Computed values

When the substitutional-interstitial Ti-O pair (Ti on the Al site) in Al in Fm-3m (108-site supercell, 3.48 Å apart, sharing 2 host neighbours, O beside 4 Al) is calculated with r²SCAN, the change in relaxation volume upon pair formation is 0.8 Å³, the maximum host-atom displacement is 0.20 Å, the Bader charge on Ti is 0.90 e, the nearest Ti–Al separation is 2.76 Å, the displacement of Ti from the ideal lattice site is 0.08 Å and the Bader charge on O is -1.86 e.
When the substitutional-interstitial Mg-C pair (Mg on the Cu site) in Cu in Fm-3m (108-site supercell, 4.04 Å apart, sharing 1 host neighbour, C beside 6 Cu) is calculated with r²SCAN, the change in relaxation volume upon pair formation is 0.5 Å³, the maximum host-atom displacement is 0.13 Å, the Bader charge on Mg is 1.53 e, the nearest Mg–Cu separation is 2.54 Å, the displacement of Mg from the ideal lattice site is 0.04 Å and the Bader charge on C is -0.94 e.